Computed values

orthorhombic NbRhSr₄O₈ (Cmmm, no. 65) by r2SCAN shifted to the HSE06 gap -> threshold energy for direct absorption of 1 per micrometer 4.15 eV, calculated energy difference ΔE (absorption onset minus band gap) 0.89 eV, threshold energy for direct absorption of 10 per micrometer 4.29 eV, linear absorption coefficient (direct transitions, 589 nm) 0.00 per μm, ideal solar cell efficiency η (thickness L = 0.5 μm, direct absorption) 0.0 %
trigonal WRbCsF₆ (P3̄1c, no. 163) by HSE06 -> calculated band gap 2.09 eV
RuRh2Ga3 (P-3m1) by r2SCAN -> interband imaginary permittivity ε″ at 0.5 eV 26, interband imaginary permittivity ε″ at 0.75 eV 17, interband imaginary permittivity ε″ at 1 eV 16, interband imaginary permittivity ε″ at 1.25 eV 17, interband imaginary permittivity ε″ at 1.5 eV 15, interband imaginary permittivity ε″ at 2 eV 16
monoclinic KRb₅Cl₆ (C2/m, no. 12) by r2SCAN+rVV10 -> V/N 34.3 Å³ per atom
HfNi4Ir (F-43m) by r2SCAN -> site-projected magnetic moment of Hf -0.11 Bohr magnetons, site-projected magnetic moment of Ni 0.43 Bohr magnetons, site-projected magnetic moment of Ir 0.32 Bohr magnetons
triclinic C₁₄H₁₂Cl₂N₂O (P1̄, no. 2) by r2SCAN+SOC -> r²SCAN energy gap with spin-orbit interaction 2.46 eV
triclinic C₄H₁₄MnN₈O₆ (P1̄, no. 2) by r2SCAN+rVV10 -> mean local plus induced spin moment per Mn atom 5 Bohr magnetons
Be2TeSe (P-4m2) by r2SCAN -> bulk modulus B 68 GPa